formula	symmetry	method	result
VW2Se2S2	P-1	r2SCAN+rVV10	shear elastic modulus 67 GPa; E 166 GPa
Ba2C6F3	P-3m1	r2SCAN	shear elastic modulus 61 GPa; E 156 GPa
Ba5Bi3	P6_3/mcm	r2SCAN+rVV10	shear elastic modulus 16 GPa; E 40 GPa
Y2Th2N3	R-3m	r2SCAN	shear elastic modulus 54 GPa; E 141 GPa
Cu3Cd6In3Sn2S14	P1	r2SCAN+rVV10	shear elastic modulus 19 GPa; E 50 GPa
NaMgCl3	Pnma	r2SCAN	shear elastic modulus 20 GPa; E 51 GPa
trirutile-type Al2TeO6	-	r2SCAN	shear elastic modulus 147 GPa; E 363 GPa
LuAlGeO5	Pbam	r2SCAN	shear elastic modulus 111 GPa; E 282 GPa
PdGa2	Fm-3m	LDA	shear elastic modulus 20 GPa; E 58 GPa
AuBe2	I4/mmm	PBEsol	shear elastic modulus 69 GPa; E 182 GPa
Y2Bi2Te3	R-3m	r2SCAN+D4	shear elastic modulus 14 GPa; E 35 GPa
WRe3	P63/mmc	r2SCAN	shear elastic modulus 100 GPa
Cs3Fe4Co2As6	Immm	r2SCAN	shear elastic modulus 24 GPa; E 59 GPa
RbMn4O8	C2/m	r2SCAN	shear elastic modulus 27 GPa; E 70 GPa
La2Sc2TeSe5	Amm2	r2SCAN+D4	shear elastic modulus 22 GPa; E 60 GPa
CuAsS2	Pnma	r2SCAN+rVV10	shear elastic modulus 31 GPa; E 75 GPa